Within rev-vdW-DF2//r2SCAN+rVV10, MoO2Cl2 adsorbed on a full inhibitor layer of bis(dimethylamino)dimethylsilane (bound by SiMe2(NMe2)2 + H* → SiC4H12N* + C2H7N; 1.8 per nm²), less one molecule per cell, on amorphous Al2O3 with 7.2 OH per nm² (1.11 nm² cell) (remark: not checked against measurements; includes a rearrangement of the surface; one patch of a glass that a learned potential made; the slab has a lower form) is found to have a molecular adsorption energy (negative if bound) of -1.23 eV.
Within RPBE//r2SCAN+rVV10, the reaction O-Zr(C5H5)(NMe2)2* + NH2 → O-Zr(C5H5)(NMe2)(NMeCH2)* + NH3 (hydrogen abstraction by a radical; following O-H* + ZrCp(NMe2)3 → O-Zr(C5H5)(NMe2)2* + HNMe2; the grafted Zr is bonded to one O of the surface) on low-cristobalite SiO₂(101) carrying 4.9 single (Q³) SiOH groups per 100 Å² (1.63 nm² supercell) (remark: not checked against measurements; depends by tenths of an eV on whether the radical is hydrogen-bonded; depends on whether the radical takes a hydrogen bond) is found to have an activation barrier (from the adsorbed state) of 0.03 eV, a transition-state energy (relative to the separated reactants) of -0.04 eV, a reverse barrier (from the adsorbed products) of 1.17 eV and an overall barrier (largest rise from any state to a later one, desorption included) of 0.28 eV.
A Ga atom (bonded to 5 O; 2.62 Å from the defect) at an O vacancy (charge 0; the missing O was bonded to 3 In and 1 Ga; nearest metals In at 1.6 Å, In at 2.2 Å, In at 2.5 Å, Ga at 2.6 Å and Zn at 3.4 Å) in a-InGaZnO₄ at a low density of 4.75 g/cm³ was studied in DFT-r2SCAN (remark: not checked against measurements; a learned potential made the glass; with the core hole its sign may differ), where its initial-state Ga 1s binding-energy shift (relative to its element's mean in the defect-free film) equals 0.50 eV and its initial-state Ga 1s binding-energy shift (relative to the same atom without the defect) equals 0.19 eV.
Within DFT-r2SCAN, ZrB₂ (P6/mmm, No. 191) (AlB₂ prototype, fully relaxed shear in the (11-20)[0001] slip system) (remark: past the first instability in r2SCAN) is found to have a distance between the Zr-B neighbours that the load stretches most (at 24.5% shear strain) of 2.891 Å, a distance between the Zr-B neighbours that the load stretches most (at 28% shear strain) of 2.950 Å, a distance between the Zr-B neighbours that the load stretches most (at 31.5% shear strain) of 3.012 Å and a distance between the Zr-B neighbours that the load stretches most (at 35% shear strain) of 3.075 Å.
the gas-phase reaction RuOF₄ + N₂H₄ → RuO(NH₂NH)F₃ + HF was studied in ωB97M-V//ωB97X-D3(BJ), where its Eckart tunneling factor at the highest transition state (100 °C) equals 1, its Eckart tunneling factor at the highest transition state (200 °C) equals 1, its Eckart tunneling factor at the highest transition state (300 °C) equals 1 and its Eckart tunneling factor at the highest transition state (400 °C) equals 1.
Within optB88-vdW//rev-vdW-DF2, the reaction NiCp(NO)* + H* → Ni(NO)* + CpH* on Ni-terminated δ-Ni2Si(100) (axes b < a < c) (remark: this method puts whole depositions too far uphill) is found to have a reaction energy (each species adsorbed separately) of -0.18 eV.
Within r2SCAN ΔSCF on r2SCAN+rVV10 geometries, a C atom (bonded to O and Co, and to Ni of the surface) of intact adsorbed Co(CO)3(NO) on clean NiSi(010) slab (Miller indices referred to the Pnma cell with b shortest) (θ = 0.89 nm⁻²) (remark: its lab check passed, but had no case like this; the thin slab distorts; the surface is metastable, as it has a lower form; partly dissociated, with a bond stretched by over 18%; a bond of the surface opens) is found to have a core-level C 1s binding energy (from the Fermi level, calibrated to one measured line) of 285.90 eV.
one F atom replacing one O atom in amorphous In-Ga-Zn oxide (In:Ga:Zn atomic ratio 1:1:2) (O site coordinated by one Ga (1.92 Å), two Zn (1.94, 2.03 Å) and one In (2.20 Å) in the pristine host, Fermi level at CBM, relative to ½F₂ and ½O₂) was studied in HISS (remark: a learned potential made the glass; not checked against measurements; one site in one model), where its formation energy (charge +1) equals -0.16 eV.
the gas-phase reaction P(iBu)3 → P(iBu)2 + iBu was studied in a collision-limit estimate on ωB97M(2)//PBE0-D3(BJ) (remark: not checked against measurements), where its log10 of an upper bound on the high-pressure rate constant in s⁻¹ (200 °C) equals -12.4, its log10 of an upper bound on the high-pressure rate constant in s⁻¹ (300 °C) equals -6.4 and its log10 of an upper bound on the high-pressure rate constant in s⁻¹ (400 °C) equals -2.3.
the reaction MoCp(CO)2(NO)* → Mo(cyclo[CCHCHCHCH])(CO)2(NO)* + H* on Mo(110) precovered with 1.7 (Cp) per nm² (surface cell area 1.75 nm²) was studied in harmonic transition-state theory on RPBE//rev-vdW-DF2 (remark: the barrier may be too high, as the path starts above the reactants' lowest state; may be too fast, as any rise to the separated fragments isn't counted), where its log10 of the reaction probability per collision from the gas (300 °C, if the layer doesn't block it) equals -1.6.
An O atom (neighbours Ga at 1.81 Å (which has 4 O), Zn at 1.92 Å (4 O), Zn at 1.98 Å (5 O); 2.43 Å from the defect) at interstitial H (charge 0; as H on metal; nearest metals Zn at 1.7 Å, Zn at 1.8 Å, Ga at 2.9 Å, Ga at 3.0 Å and In at 3.1 Å) in In-Ga-Zn oxide (amorphous, 1:4:1 metal atomic ratio) was studied in LAK on r2SCAN geometries (remark: a learned potential made the glass; the structure isn't a minimum in HSE06; this form is never the stable one in HSE06), where its isotropic ¹⁷O hyperfine coupling equals -41.1 MHz, its principal ¹⁷O hyperfine value (smallest in size) equals -20.0 MHz, its principal ¹⁷O hyperfine value (middle in size) equals -20.2 MHz and its principal ¹⁷O hyperfine value (largest in size) equals -83.0 MHz.
Si on Hf's site next to Sr on Hf's site in monoclinic HfO2 (P21/c) (charge -2, C1 symmetry, local vibrational mode: the 3rd highest of 3) was studied in PBEsol at r2SCAN's lattice (remark: its lab check passed, but had no case like this; may lie within the host's longitudinal optical band), where its harmonic wavenumber equals 813 cm-1.
Within DFT-HSE06, Y3In5 (Cmcm) (r2SCAN structure, axes b < a < c) is found to have a ballistic conductance per area (across the (111) plane) of 0.304 ×10¹⁵ S/m².
Within r2SCAN+rVV10, the reaction F(g) → F(surface) on W(110) + 4.7 F/nm² (adsorbed on the bare surface) (0.85 nm² surface cell) (remark: this method missed its lab check) is found to have a mean reaction energy (from zero up to this coverage) of -5.05 eV.
Within DFT-PBEsol, polar orthorhombic (Pca21) Hf0.5Zr0.5O2 with Mg on 3.12% of the cation sites and compensating vacancies on 1.56% of the O sites (stress-free, one quasi-random Zr16Hf15MgO63 cell) (remark: not checked against measurements) is found to have a lattice constant a of 5.234 Å, a lattice constant b of 5.033 Å and a lattice constant c of 5.068 Å.
Interstitial B in zinc-blende AlAs (F-43m) (charge +1, no free-carrier scattering, 1e20 defects/cm³, 300 K, relaxation-time approximation) was studied in r2SCAN + T-matrix and Boltzmann transport (remark: this method missed its lab check on dopants that give free carriers; the defect's scattering is probably a little low), where its phonon frequency (below which 50% of the heat is carried) equals 2.4 THz and its phonon mean free path (below which 50% of the heat is carried) equals 120 nm.
the aqueous oxidation of the Si-Si bond of Si(OSiH3)2(SiH3)-SiH3 (a cluster model of silicon under its native oxide) by peracetic acid (stepwise oxidative pathway, 1 M etchant, 3 added explicit waters) was studied in LC-ωPBE-D3(BJ)/SMD//B3LYP-D4 (remark: this method missed its lab check), where its Gibbs energy barrier at 25 °C (largest rise from the reactants or any minimum reached first) equals 106.3 kJ/mol and its log10 of the Eyring rate per bond in s⁻¹ (25 °C, 1 mol/L of etchant) equals -5.8.
Within HSE06-D3(BJ)//r2SCAN+rVV10, the etch step (*Ge)(*GeH)(*Si)SiH + HF(g) + H2O(g) → (*Ge)(*GeH)(*Si)SiF + H2(g) + H2O(g) (HF replacing H, with H2O as the proton's relay) on Si₀.₅Ge₀.₅(100) (2×1) reconstruction with one H on each atom of the dimers (site with one Si atom initially bonded to one H (1.49 Å), one Si (2.36 Å) and two Ge (2.40, 2.45 Å), 1.22 nm² surface cell) (remark: not checked against measurements; one random arrangement of the alloy) is found to have a co-adsorption energy of both molecules before reaction (negative if bound) of -0.68 eV, a reaction energy (from the separated reactants to the separated products) of -0.86 eV, a reaction energy (from the separated reactants to the adsorbed products, before desorption) of -1.23 eV and a desorption energy of both gaseous products of 0.37 eV.
Within rev-vdW-DF2, Ag3/H-Si(111), with one H on every top Si atom (putative global minimum, unreacted with the surface) (remark: the same calculation in r2SCAN+rVV10 missed its lab check) is found to have a binding energy per atom against isolated adatoms (positive if bound) of 0.79 eV, an energy to detach one atom as an isolated adatom of 0.93 eV, an energy per atom relative to the bulk metal of 1.51 eV and a binding energy per atom against free atoms (positive if bound) of 1.25 eV.
the aqueous equilibrium [WO3(OH)]⁻ + Cl⁻ + H2O + H⁺ ⇌ [WO2Cl(OH)2(H2O)]⁻ was studied in ωB97M-V/SMD//B3LYP-D4 with 12 explicit outer waters plus a DLPNO-CCSD(T) correction found without them (remark: not checked against measurements, and ωB97M-V/SMD's mean absolute error on binding constants is 1.8 log units), where its log10 of the equilibrium constant at 25 °C equals 0.8.
SiClF3 adsorbed on Si-terminated ZrSi2(021) (axes c < a < b) was studied in rev-vdW-DF2, where its F-Si bond length within the adsorbate equals 1.58 Å and its Si-Cl bond length within the adsorbate equals 2.02 Å.
Within a collision-limit estimate on CCSD(T)//PBE0-D3(BJ), the gas-phase reaction InCp → In + Cp (remark: not checked against measurements; spin-orbit coupling is treated only roughly) is found to have a log10 of an upper bound on the high-pressure rate constant in s⁻¹ (200 °C) of -17.3, a log10 of an upper bound on the high-pressure rate constant in s⁻¹ (300 °C) of -11.3 and a log10 of an upper bound on the high-pressure rate constant in s⁻¹ (400 °C) of -7.1.
Within DFT-PBEsol, an isolated Ni adatom on one pseudomorphic Ni layer grown on Cu(100) (remark: the same calculation in r2SCAN+rVV10 missed its lab check on metal adatoms; the added element's arrangement is assumed) is found to have an adsorption energy from the free atom (negative if bound) of -4.934 eV.
a wurtzite-type Al₀.₇₅Sc₀.₂₅N(0001) capacitor with Si-terminated CoSi₂(111) electrodes at zero bias (8 cation planes thick, ordered alloy with zigzag chains of the rarer cation, fluorite-type CoSi2 strained to fit the film, abrupt single-domain model) was studied in LDA on r2SCAN+rVV10 geometries (remark: the same calculation in r2SCAN+rVV10 missed its lab check; an electrode reconstructed; includes any change in the interface's bonding), where its change in the electron barrier on polarization switching (pointing away from the electrode minus toward it) equals -0.41 eV.
gaseous SeH(CF3) (name: hydrido(trifluoromethyl)selenium) was studied in ωB97X-D3(BJ), where its Hirshfeld charge on the Se atom equals 0.01 e, its Hirshfeld charge on the H atom equals 0.06 e and its Hirshfeld charge on the trifluoromethyl ligand equals -0.07 e.
an antipolar o-Hf₀.₅Zr₀.₅O₂ (001) film (Pbca, freestanding, 6 cation layers thick) ((hkl) in the 10.0 × 5.2 × 5.1 Å cell setting, Hf/Zr ordered in alternate planes, in-plane εxx = εyy = -3%, no adsorbates) was studied in PBEsol on r2SCAN+rVV10 geometries (remark: not checked against measurements), where its surface energy (mean of both faces, relative to the equally strained crystal) equals 1.76 J/m2, its energy relative to the bulk monoclinic (P21/c) phase without strain equals 579.4 meV per cation, its energy of the equally strained crystal that it was cut from relative to the bulk monoclinic (P21/c) phase without strain equals 126.8 meV per cation and its magnitude of the difference between its faces' vacuum levels equals 0.00 eV.
the gas-phase reaction of Al(CH₃)₃ with HN(CH₃)₂ to form Al(N(CH₃)₂)(CH₃)₂ by proton transfer and CH₄ elimination was studied in ωB97M-V//ωB97X-D3(BJ), where its Eckart tunneling factor at the highest transition state (100 °C) equals 2.8, its Eckart tunneling factor at the highest transition state (200 °C) equals 2, its Eckart tunneling factor at the highest transition state (300 °C) equals 1.6 and its Eckart tunneling factor at the highest transition state (400 °C) equals 1.4.
He in an interstitial position in Ir (Fm-3m, No. 225) (additional low-lying site, He in 3-fold Ir coordination, offset by 1.62 Å from the nearest unrelaxed Ir position) was studied in DFT-r2SCAN, where its vibrational energy ħω of He in the fixed host (lowest of three modes) equals 63 meV, its vibrational energy ħω of He in the fixed host (middle of three modes) equals 63 meV and its vibrational energy ħω of He in the fixed host (highest of three modes) equals 66 meV.
Within rev-vdW-DF2//r2SCAN+rVV10, the reaction HfCp2Me2 → C12H15Hf* + H* (by C-H scission; HfCp2Me2 = bis(cyclopentadienyl)dimethylhafnium) on bare Ru(0001) slab (1.01 nm² supercell) (remark: r2SCAN+rVV10 missed its lab check on barriers; a lower path may exist) is found to have an activation barrier (from the adsorbed state) of 0.58 eV and a transition-state energy (relative to the separated reactants) of -1.03 eV.
HF on clean β-Si₃N₄(0001) (coverage 0.67 per nm², reacted: split into F (on Si) and H (on N), 1 F-H bond opened) was studied in r2SCAN+rVV10 (remark: the surface is metastable, as it has a lower form), where its net Bader charge on the adsorbate's original atoms equals -0.46 e and its vacuum level shift on adsorption equals -0.01 eV.
the gas-phase reaction BCl2(O2CH) → BHCl2 + CO2 was studied in transition-state theory on r2SCAN-D4//PBE0-D3(BJ) (remark: not checked against measurements), where its log10 of the high-pressure rate constant in s⁻¹ (200 °C) equals -4.3, its log10 of the high-pressure rate constant in s⁻¹ (300 °C) equals -1.3 and its log10 of the high-pressure rate constant in s⁻¹ (400 °C) equals 0.8.
A Ga atom (bonded to 4 O; 3.77 Å from the defect) at an O vacancy holding two H (charge +2; as one H on metal and a hydroxyl; the missing O was bonded to 3 Ga; nearest metals Ga at 1.8 Å, Ga at 1.9 Å, Ga at 2.2 Å, Ga at 3.4 Å and Ga at 3.7 Å) in non-crystalline Ga-Zn oxide of metal composition Ga:Zn = 5:1 was studied in LAK on r2SCAN geometries (remark: such values missed their lab check; a learned potential made the glass; the sign means little, as η is near 1), where its quadrupole coupling C_Q of ⁷¹Ga equals 23.6 MHz.